DFT results

Mo3Nb [Fm-3m], (110) facet, 11.2 Å thick by DFT (LDA) → WF 4.7 eV
La2Mn3RhP4 [P-4m2], V substituting for Mn (site 3 of 3), 1 in 9 by r2SCAN+rVV10 → DOS near E_F (about ±0.4 eV) 0.763 states/eV per atom
SnPb2MgSe4 [P-1], Br(Se) (next to 1 Mg, 3 Pb and 2 Sn), 1 of 16 replaced by DFT-r2SCAN → unit cell dimension a 4.164 Å, cell parameter along the b axis 7.492 Å, unit-cell parameter c 7.390 Å, average nearest-neighbor distance at the 6-coordinate dopant site 3.193 Å, volume change per atom 1.159 %
Sn3Cu4Au [Pmm2], Sn(Au)^{×}, 32-atom host supercell by DFT-r2SCAN → avg. 1NN radial relaxation around the defect (+ outward, − inward) 0.014 Å, displacement d_max of the most displaced host atom 0.086 Å
La3Cu2Sn2 [Immm] by DFT-r2SCAN → DOS near E_F (about ±0.2 eV) 0.649 states/eV per atom, spin polarisation near the Fermi level 34.91 %, maximum local spin moment 0.163 μB
Ca6InO8 [Fm-3m], neutral O vacancy (6-fold site), 30-atom cell by DFT-HSE06 → DOS near E_F (about ±0.4 eV) 0.000 states/eV per atom
SrRuIrO6 [P312], neutral O interstitial, 27-atom cell by DFT-PBEsol (remark: doubtful: the moment doesn't fit the electron count, so bands are partly filled on this k-mesh) → DOS near E_F (about ±0.4 eV) 0.605 states/eV per atom, spin polarisation near the Fermi level 12.30 %, total spin magnetic moment of the cell 2.838 μB, maximum local spin moment 0.870 μB
CuAg2FeO4 [P2/m], v(Cu)^{×}, 32-atom supercell, elemental reference states by DFT-PBEsol → E_f 1.4 eV